Simulation summary

* rhombohedral In3Te2 (indium telluride) (space group R-3m): RPBE (remark: on (01−15)) double-layer capacitance (RPBE) 14.3 μF/cm², E_pzc from RPBE -0.52 V